transition-state theory on rev-vdW-DF2//r²SCAN+rVV10 (no better than guessing on published processes) predicts that the initial uptake of tetrakis(dimethylamido)hafnium after the inhibitor thiophene (100 Pa; a full layer wherever it stays) on bare Ru(0001) versus amorphous HfO2 with 6.7 OH per nm² (precursor at 10 Pa) (remark: this method missed its lab check on sticking probabilities; first steps on ideal surfaces, not a film's selectivity; one patch of a glass that a learned potential made; this approach missed its lab check on selectivity; uptake on Ru(0001) is rough) has a log10 of the uptake rate on Ru(0001) over that on HfO2 (150 °C) of -5.8, a log10 of the uptake rate on Ru(0001) over that on HfO2 (250 °C) of -6.7 and a log10 of the uptake rate on Ru(0001) over that on HfO2 (350 °C) of -7.1.